crystal & space group & system & method & remark & result \\
\hline
hexagonal SnHgSe$_2$ & P6$_3$mc, hexagonal & - & rVV10 & - & lowest Γ-point phonon frequency excluding acoustic modes (imaginary reported as negative) 10.53 cm^-1 \\
trigonal MgBe$_5$S$_2$Te$_4$ & P3m1, trigonal & -3% [0001] uniaxial strain & HSE06 & - & lowest Γ-point phonon frequency excluding acoustic modes (imaginary reported as negative) 28.79 cm^-1 \\
tetragonal BaCdCuAs$_2$ & I$\bar{4}$m2, tetragonal & - & PET-OMAD-S (machine-learned potential) & - & lowest Γ-point phonon frequency excluding acoustic modes (imaginary reported as negative) 44.54 cm^-1 \\
rhombohedral Ga$_2$Al$_2$BAs$_5$ & R3m, rhombohedral & - & r2SCAN & - & lowest Γ-point phonon frequency excluding acoustic modes (imaginary reported as negative) 47.96 cm^-1 \\
tetragonal BaPd$_2$P$_4$ & I4/mmm, tetragonal & - & PET-OMat-S (machine-learned potential) & - & lowest Γ-point phonon frequency excluding acoustic modes (imaginary reported as negative) 84.27 cm^-1 \\
monoclinic CuC$_4$N$_2$H$_4$Cl$_2$ & C2/m, monoclinic & external pressure of 6 GPa & r²SCAN+D3(BJ) & doubtful & lowest Γ-point phonon frequency excluding acoustic modes (imaginary reported as negative) 119.2 cm^-1 \\
monoclinic Ba$_2$SrPbSe$_4$ & P2/m, monoclinic & (001) plane strained biaxially by +2.25%, remaining dimensions unchanged & PBEsol & - & lowest Γ-point phonon frequency excluding acoustic modes (imaginary reported as negative) 29.64 cm^-1; ε$_∞$ (isotropic average) 6.773; direction-averaged n(0) 2.603 \\
orthorhombic Ag$_2$CdPbS$_2$Se$_2$ & Fmm2, orthorhombic & sheared by +1.2% between the [100] and [010] axes & PBEsol & - & lowest Γ-point phonon frequency excluding acoustic modes (imaginary reported as negative) 30.89 cm^-1 \\
rhombohedral gallium(II) sulfide (GaS) & R$\bar{3}$m, rhombohedral & sheared by +0.75% between the [11$\bar{2}$0] and [0001] axes & LDA & - & lowest Γ-point phonon frequency excluding acoustic modes (imaginary reported as negative) 72.92 cm^-1 \\
hexagonal MoNi$_5$ & P$\bar{6}$2m, hexagonal & - & BEEF-vdW & - & lowest Γ-point phonon frequency excluding acoustic modes (imaginary reported as negative) 139.1 cm^-1 \\
rock salt cadmium(II) sulfide & - & (110) plane strained biaxially by +1%, remaining dimensions unchanged & HISS & - & lowest Γ-point phonon frequency excluding acoustic modes (imaginary reported as negative) 104.0 cm^-1 \\
1T-tantalum diselenide & P$\bar{3}$m1, trigonal & - & rVV10 & - & lowest Γ-point phonon frequency excluding acoustic modes (imaginary reported as negative) 138.5 cm^-1 \\